First-principles data

| crystal | system | functional | remark | ground-state spin multiplicity |
|---|---|---|---|---|
| gaseous Co(NH2) | name: amidocobalt | ωB97M-V//ωB97X-D3(BJ) | spin-contaminated | 3 |
| gaseous RuHBr2 | - | ωB97M-V//PBE0-D3(BJ) | - | 4 |
| gaseous Ru(allyl)I⁺ | cation of: (allyl)iodoruthenium | ωB97M-V//ωB97X-D3(BJ) | a ground state's spin is unsure | 2 |
| gaseous Y(OH)2⁻ | anion of: dihydroxoyttrium | ωB97M-V//ωB97X-D3(BJ) | - | 1 |
| gaseous PbH | - | ωB97M-V//PBE0-D3(BJ) | spin-orbit coupling is treated only roughly | 2 |
| gaseous FeOBr | name: bromooxoiron | ωB97M-V//ωB97X-D3(BJ) | - | 6 |
| gaseous MoBr5 | - | ωB97M-V//PBE0-D3(BJ) | - | 2 |
| gaseous Co(CO)3⁺ | cation of: tricarbonylcobalt | ωB97M-V//ωB97X-D3(BJ) | - | 3 |